Hf2TaRu5B2 (P4/mbm, No. 127) by r²SCAN → shortest Ru–B distance 2.21 Å, shortest Ta–Ru distance 2.65 Å, shortest Hf–B distance 2.70 Å
CaCu6Sb2 (P4/mmm, No. 123) by r²SCAN → calculated energy gap 0.00 eV
Mg2Ir5BeB2 (P4/mbm, No. 127) by r²SCAN → DOS at EF with SOC 0.39 per eV per atom, cohesive energy with SOC 5.69 eV/atom
Ba2MgPd3Sb4 (P-4m2, No. 115) by r2SCAN+rVV10 (remark: metallic, and in good metals electrons carry most of the heat) → K/G 2.46, longitudinal speed of sound 3.88 km/s, transverse sound velocity 1.99 km/s, mean sound speed 2.23 km/s, characteristic Debye temperature Θ 227 K, minimum lattice thermal conductivity 0.51 W/mK
Zr3TiSb4 (R3) by r²SCAN → CIELAB lightness 74, CIELAB red-green coordinate a* 1, b* (CIELAB color) 3, chroma in the CIE L*a*b* colour space 3
FeIr (C2/m, No. 12) by r²SCAN → volume dependence of the magnetic moment, ∂ln m/∂ln V 0.73, inverse volume compressibility 240 GPa
NbOF3 (Aem2) by HSE06 → calculated Eg (direct) 4.40 eV, calculated energy gap including spin-orbit interaction 4.37 eV
Au6Zn2Al (C2/m) by r²SCAN → shear modulus μ 27.6 GPa, tensile modulus 77.2 GPa, Poisson's ratio (μ) 0.40, density ρ 15 g cm⁻³, inverse volume compressibility 127 GPa, AU 1.4